DFT results

Task: estimate the hybrid DFT (HSE06) result for a substitutional La impurity at the Al site in rhombohedral aluminum fluoride (remark: a further charge may be stable).
Answer: minimum stable charge state 0.00 e

Task: estimate the hybrid DFT (HSE06) result for Mo at an interstitial site in cubic zinc telluride (remark: a lower state may be missing; this method missed its lab check).
Answer: minimum stable charge state 0.00 e

Task: estimate the DD-RSH-CAM result for Ag at an interstitial site in beta-gallium oxide [C2/m] (remark: a lower state may be missing; a further charge may be stable; this method missed its lab check).
Answer: minimum stable charge state 0.00 e

Q: What does DD-RSH-CAM give for Si on O's site in B-Ta2O5 [C2/c] (on the 4e site with 2 Ta neighbours at a mean 1.91 Å)?
A: The minimum stable charge state is -2 e.

Task: estimate the r2SCAN with HSE06 band edges result for a substitutional Cr impurity at the Sc site in cubic scandium oxide [Ia-3] (at the 8a Wyckoff position with 6 O nearest neighbours, average distance 2.12 Å) (remark: this method missed its lab check).
Answer: minimum stable charge state -1 e

Q: What does DD-RSH-CAM give for a substitutional Ge impurity at the As site in monoclinic arsenic telluride (Wyckoff position 4i, 6-fold coordinated by Te, average bond length 2.87 Å) (remark: this method missed its lab check)?
A: The minimum stable charge state is -1 e.

Task: estimate the hybrid DFT (HSE06) result for Ag at an interstitial site in α-quartz silica (remark: a lower state may be missing; this method missed its lab check).
Answer: minimum stable charge state -1 e

Q: What does hybrid DFT (HSE06) give for a substitutional Co impurity at the B site in zinc-blende boron arsenide (remark: this method missed its lab check)?
A: The minimum stable charge state is -1 e.